Computed values

## Ge2SiN4 (I-42d), -2% uniaxial strain along [001]
DFT-PBEsol results
average volume per atom: 10.6 A^3/atom

## CH3N3O2S (P-1), at 0.5 GPa
optB86b-vdW results
theoretical smallest direct gap: 4.214 eV

## PdNb2Se6 (C2/m), +1.5% biaxial strain in the (100) plane
r2SCAN+D3(BJ) results
average volume per atom: 22.2 A^3/atom

## La3NbO7 (Pnma)
DD-r2SCANH results
theoretical E_gap: 5.00 eV
expt.: La3NbO7 (phase not stated): band gap 3.9 eV (powder)

## Pb3GeSn2 (P3m1)
DFT-r2SCAN results
formation enthalpy: 0.18 eV/atom

## C4H4TlI3N2 (P-1)
r2SCAN+D3(BJ) results
lattice parameter a: 7.412 Å
cell parameter along the b axis: 9.523 Å
cell length c: 9.615 Å
ρ: 3.803 g/cm^3
avg. NN distance r_NN: 1.571 Å
shortest N nearest-neighbour distance: 1.330 Å

## TaTiW2Si4C8 (Cm)
MGGAC results
theoretical E_gap: 0.00 eV

## PbSi6C3Ge4 (R3m)
GFN1-xTB (tight binding) results
average volume per atom: 18.5 A^3/atom

## Tl3SbBr6 (Fm-3m)
WC results
directional harmonic mean hole mass ⟨1/m_h*⟩⁻¹: 0.039 m_0

## sodium manganese sulfide (Na2MnS2) (Ibam)
optB88-vdW results
remark: not the ground state
largest on-site spin moment: 4.119 μB

## anti-La2O3-type Mg3N2
DFT-r2SCAN results
average volume per atom: 11.4 A^3/atom

## manganese gallium germanide (MnGaGe) (P4/nmm)
WC results
density of electronic states g(E) within roughly 0.2 eV on either side of the Fermi level: 0.603 states/eV per atom
near-E_F spin polarization: -56.92 %
largest on-site spin moment: 1.721 μB
E_MCA (positive: easy axis, negative: easy plane): 0.094 meV per atom
magneto-crystalline anisotropy energy (MAE) per volume (positive values favour an easy axis): 1.034 MJ/m³
orbital magnetic moment of the most magnetic element: 0.032 μB
expt.: ordered moment 1.66 μB (Cu2Sb type, for Mn, M(I) site)